Simulation summary

crystal; symmetry; experiment; method; ΔHf [eV/atom]
SnONH; P21/m; -; HSE06+D3; -0.8
Ga2Zn2O5; #160; -; r2SCAN; -1.8
GaNi3Ge2; #191; -; PBEsol; -0.4
Al9Mg5YC10; #1; -; r2SCANh; -0.2
WSiTe; #129; -; r2SCAN+D4; 0.0
CuAsSe2; #62; CuAsSe2 (phase not stated): formation enthalpy = -73.8 kJ/mol (298 K, EMF); r2SCAN+rVV10; -0.1
SiPCl; #156; -; r2SCAN; -0.7
Ga3WTa4C; #182; -; r2SCAN; -0.4
PdGeS3; C2/m; -; rev-vdW-DF2; -0.4
Ti4BiCa2LiO12; #105; -; r2SCANh; -3.1
Sn6Zn7Cs4Sb10; #161; -; HSE06; -0.3
BaLaThCu3Sb4; P1; -; r2SCAN+rVV10; -0.8
Al4As2S3; #9; -; r2SCAN+rVV10; -0.9
Lu2TeS2; Immm; -; r2SCAN+rVV10; -2.1
BeCu2SiS4; #82; -; r2SCAN; -0.7
FeNi2O4; #227; -; r2SCAN; -1.4
W4Nb3ZrMgLi3O24; #146; -; r2SCAN; -2.7
Cu2BeTiSe4; P-42m; -; r2SCAN; -0.8
Ni2SiO6; P-31m; -; r2SCAN+U+rVV10; -1.3
Al3LiSiSb2; #156; -; r2SCAN; -0.2
Sn4PbZnNa2; #9; -; r2SCAN; -0.1
CdGa4As2Se4; C222; -; r2SCAN+rVV10; -0.6
W4Sn9S23; #143; -; HSE06+D3; -0.6
Na5Ca2LaN2; P3m1; -; vdW-DF-cx; -0.5